{"formula": "Mn diffusing along the (10-11)[1-210] STGB of hcp Ru", "xc": "DFT-PBEsol", "remark": "the same calculation in r2SCAN missed its lab check", "segregation energy from its most stable site in bulk Ru (negative if bound) [eV]": -0.32}
{"formula": "diamond (C)", "case": "magnesium–silicon complex (Mg_C–Si_C), charge +1, spin 1/2, about Cs symmetry, nucleus: C with 3 C at 1.52 to 1.53 Å and 1 Si at 1.82 Å, 4.18 Å from the atom with the most spin", "xc": "hybrid DFT (HSE06)", "remark": "probably depends on the cell's size", "principal ¹³C hyperfine value (smallest in size) [MHz]": 9.94, "principal ¹³C hyperfine value (middle in size) [MHz]": 10.1, "principal ¹³C hyperfine value (largest in size) [MHz]": 40.1, "core-polarization part of the isotropic ¹³C hyperfine coupling [MHz]": -11.4}
{"formula": "α-cristobalite SiO2(101) with 4.9 single silanols per nm²", "case": "C atom (bonded to 3 C and Al; one of 3 alike) of intact adsorbed Al(tBu)3, coverage 0.61 per nm²", "xc": "r2SCAN ΔSCF on r2SCAN+rVV10 geometries", "remark": "its lab check passed, but had no case like this", "core-level C 1s binding energy (from the vacuum level of the adsorbate-free surface, calibrated to one measured line) [eV]": 288.58}
{"formula": "cubic CoAl", "sg": "No. 221", "case": "vacancies created by randomly removing Al atoms, 6.1 per 100 lattice sites, or 12% of the Al sites, begun with parallel moments", "xc": "LDA on PBEsol geometries", "remark": "not fully relaxed", "density of states at the Fermi level [states/(eV atom)]": 0.48}
{"formula": "oxygen interstitial near the heterointerface of an amorphous Al2O3 film on amorphous SiO2", "case": "2.6 Å into the amorphous Al2O3 from interface 1, bonded to 1 Al + 1 Si at charge +1, bonded to 1 Al + 1 Si at charge -2", "xc": "DFT (r2SCAN)", "remark": "one site in one model; one charge is only metastable; the glass itself may hold the carrier; includes a wider rearrangement of the stack; the defect moves or rebonds away from this site; not converged with the cell's size; its depth differs with its charge; the same calculation in HSE06 missed its lab check", "transition level above valence band of amorphous Al2O3 (+1/-1) [eV]": -0.02, "transition level above valence band of amorphous Al2O3 (0/-1) [eV]": -0.27}
{"formula": "Al(C2H5)2I* → Al(C2H5)2* + I* step on a η2-CuAl(001) slab with Al/Cu termination, Miller indices referred to axes b < c < a", "xc": "RPBE//rev-vdW-DF2", "remark": "this method puts whole depositions too far uphill", "reaction energy (each species adsorbed separately) [eV]": -0.01}
{"formula": "clean adatom-covered Ge(111)-(2×2) surface", "case": "reaction SiF4(g) → SiF3* + F* (dissociative adsorption; SiF3 goes to the Ge rest atom and F to the Ge adatom) at an adatom and the nearest rest atom (bare Ge and bare Ge), 1.66 nm² cell", "xc": "r2SCAN+rVV10", "length of the new Si-Ge bond in the product [Å]": 2.36, "length of the new F-Ge bond in the product [Å]": 1.75}
{"formula": "HF2⁻ attack, with NH4⁺, on the Si-Si bond of SiHF-Si in water, at an edge site of a ten-atom Si cluster capped with H that models a Si(100) surface", "case": "3 further explicit waters, etchant at 1 mol/L, its parts already together, associative path", "xc": "ωB97M-V/C-PCM//B3LYP-D4", "remark": "this method missed its lab check; no saddle was found, so a constrained structure stands in for it", "Gibbs energy of the second transition state relative to the separated reactants (Si-Si breaks, 25 °C) [kJ/mol]": 63.0}
{"formula": "hydroxylated monoclinic-HfO2(001) slab with 7.6 nm⁻² bridging OH", "case": "recoil ejection of H from the surface, kick along the outward normal to the H atom, which has 1 H-O bond to the surface and is outermost, 1.06 nm² cell at 0 K", "xc": "r2SCAN+rVV10 on r2SCAN geometries", "remark": "not checked against measurements", "frozen-atom removal energy (to take neutral H far away with every atom frozen) [eV]": 5.15}
{"formula": "7-cation-layer free-standing (0001) slab of hexagonal wurtzite AlN (P63mc)", "case": "2×2 cell, with 3 × (OH⁻ added on the positive face and H⁺ added on the negative face), doped with 1 Ga for Al per 33 Å² cell, dopants in the outermost cation layer at the polarization's positive face", "xc": "PBEsol on r2SCAN+rVV10 geometries", "remark": "the same calculation in r2SCAN+rVV10 missed its lab check", "segregation energy from the film's middle (negative if favorable) [eV per Ga]": 0.040}
{"formula": "interstitial oxygen near the 4H-SiC(11-20)/SiO2 interface", "case": "1.4 Å into the 4H-SiC from interface 1, bonded to 2 Si at charge +2, bonded to 3 Si at charge -2", "xc": "HISS", "remark": "one site in one model; one charge is only metastable; includes a wider rearrangement of the stack; the defect moves or rebonds away from this site; the same calculation in HSE06 missed its lab check", "transition level above valence band of 4H-SiC (0/-1) [eV]": 4.15, "transition level above valence band of 4H-SiC (0/-2) [eV]": 3.97, "transition level above valence band of 4H-SiC (-1/-2) [eV]": 3.78}
{"formula": "amorphous indium zinc oxide with an atomic In:Zn ratio of 2:1", "case": "O atom (bonded to 2 In and 2 Zn at 2.02 to 2.19 Å), defect-free, quenched sample 6", "xc": "DFT (r2SCAN)", "remark": "such values missed their lab check; a learned potential made the glass", "quadrupole coupling C_Q of ¹⁷O [MHz]": -1.53, "field-gradient asymmetry η": 0.88}
{"formula": "amorphous indium gallium oxide with an atomic In:Ga ratio of 1:1", "case": "O atom (bonded to 1 In and 2 Ga; 2.75 Å from the defect) at interstitial H (charge +1; as a hydroxyl; nearest metals Ga at 2.4 Å, Ga at 2.4 Å, In at 2.8 Å, In at 2.9 Å and Ga at 3.0 Å)", "xc": "DFT (r2SCAN)", "remark": "not checked against measurements; a learned potential made the glass; includes a lasting rearrangement of the glass; without the cell's charged background, about 0.2 eV higher per unit of positive charge; with the core hole its sign may differ", "initial-state O 1s binding-energy shift (relative to its element's mean in the defect-free film) [eV]": 0.13, "initial-state O 1s binding-energy shift (relative to the same atom without the defect) [eV]": 0.03}
{"formula": "aqueous reaction Br2 + Si2H6 → SiH3Br + SiH3Br", "case": "undissociated molecules at 1 mol/L in pure water, no explicit solvent", "xc": "ωB97M-V/SMD//B3LYP-D4", "remark": "checked against only a few measurements", "Gibbs energy of reaction at 25 °C [kJ/mol]": -277.2, "electronic energy of reaction [kJ/mol]": -278.7}
{"formula": "amorphous In-Ga-Zn oxide (In:Ga:Zn = 1:2:1)", "case": "Zn atom (bonded to 4 O; 3.45 Å from the defect) at an O vacancy holding one H (charge +1; as H on metal; the missing O was bonded to 1 In and 2 Ga; nearest metals Ga at 1.6 Å, Ga at 2.8 Å, In at 2.8 Å, In at 2.9 Å and Zn at 3.2 Å)", "xc": "DFT (r2SCAN)", "remark": "such values missed their lab check; a learned potential made the glass", "quadrupole coupling C_Q of ⁶⁷Zn [MHz]": 25.0, "field-gradient asymmetry η": 0.20}
{"formula": "La,H-codoped polar orthorhombic Hf0.5Zr0.5O2 (Pca2₁) with La on 6.25% of cation sites and H on 3.12% of anion sites", "case": "stress-free, one quasi-random Hf15Zr15La2O62H2 cell", "xc": "DFT (LDA)", "remark": "not checked against measurements", "mean optical permittivity": 5.33}